RPBE//rev-vdW-DF2 gives B–H bond scission of BH* to B* + H* over Mo(321) (remark: not checked against measurements) a reaction energy (each species adsorbed separately) of -0.04 eV.
RPBE//rev-vdW-DF2 predicts that the elementary step SiH₃* + * → SiH₂* + H* on W(110) (remark: not checked against measurements) has a reaction energy (each species adsorbed separately) of -0.39 eV.
r2SCAN+rVV10//rev-vdW-DF2 gives the reaction SiHCH3* → CH3* + SiH* on Co(0001) (remark: not checked against measurements) a reaction energy (each species adsorbed separately) of 0.47 eV.
r2SCAN+rVV10 predicts that the etch step (*Ge)(*Si)SiF2 + F2(g) → (*Si)SiF3 + *GeF (F2 breaking the Si-Ge back bond; once the site has reacted with 1 F2; Ge in place of one of the site's Si neighbours) on Si(100)-(2×1), with one F on each dimer atom (1.18 nm² cell) (remark: not checked against measurements; a ligand bridges two atoms, which the equation doesn't show) has a reaction energy (from the separated reactants to the product) of -6.99 eV.
optB88-vdW//rev-vdW-DF2 predicts that *Al(C₂H₅)₂ + *TaI₅ → *Al(C₂H₅)₂I + *TaI₄ on Al-terminated Al₃Ta(110) (remark: this method puts whole depositions too far uphill) has a reaction energy (each species adsorbed separately) of -1.59 eV.
ωB97M-V//r2SCAN+rVV10 gives the reaction N-H* + Hf(NEtMe)4 → N-Hf(NEtMe)3* + HNEtMe (Hf(NEtMe)4 = tetrakis(ethylmethylamido)hafnium) on amorphous Si2N2O with 1.7 NH2, 3.4 OH and 3.4 NH per nm² (1.18 nm² cell) (remark: not checked against measurements; its edge-sharing tetrahedra may be unusually reactive; one patch of a glass that a learned potential made; the slab has a lower form) a reaction energy (from the separated reactants to the separated products) of -1.18 eV and a reaction energy (from the separated reactants to the separated products, with the surface annealed) of -1.37 eV.
optB88-vdW//r2SCAN+rVV10 gives the reaction [C2H3O2]* + WCl5 → Cl* + [C2H3O2]WCl4 at a full inhibitor layer of acetic acid (bound by AcOH + OH* → C2H3O2* + H2O; 3.4 per nm²), less one molecule per cell, on amorphous SiO2 with 4.1 OH per nm² (1.45 nm² cell) (remark: not checked against measurements; one patch of a glass that a learned potential made; the slab has a lower form) a reaction energy (from the separated reactants to the adsorbed products) of -1.08 eV and a reaction energy (from the separated reactants to the separated products) of -0.09 eV.
rev-vdW-DF2 predicts that the elementary step SiCl₄* + * → SiCl₃* + Cl* on Ru(0001) (remark: not checked against measurements) has a reaction energy (each species adsorbed separately) of -2.45 eV.
rev-vdW-DF2 predicts that the reaction H2* + Cl* → HCl* + H* on Si-terminated C49-TiSi2(021) (axes a < c < b) (remark: not checked against measurements) has a reaction energy (each species adsorbed separately) of 0.89 eV.
rev-vdW-DF2 gives *TiCl₄ + *AlI₂ → *AlClI₂ + *TiCl₃ on Al-terminated Al₃Ti(110) (remark: this method puts whole depositions too far uphill) a reaction energy (each species adsorbed separately) of 0.29 eV.
optB88-vdW//rev-vdW-DF2 gives the reaction Rh(acac)* → Rh(CH3C(O)CHC(CH2)O)* + H* on Rh(111) (acac: acetylacetonate) (remark: this method puts whole depositions too far uphill) a reaction energy (each species adsorbed separately) of -0.42 eV.
optB88-vdW//r2SCAN+rVV10 predicts that the reaction Si-H* + Ru(EtCp)2 → Si-Ru(EtCp)* + EtCpH (Ru(EtCp)2 = bis(ethylcyclopentadienyl)ruthenium) on (0001) face of 4H-SiC with a single hydrogen atom on every outermost silicon (0.98 nm² surface unit cell) (remark: not checked against measurements; on the hexagonally stacked one of this polytype's two terraces) has a reaction energy (from the separated reactants to the separated products) of 1.43 eV.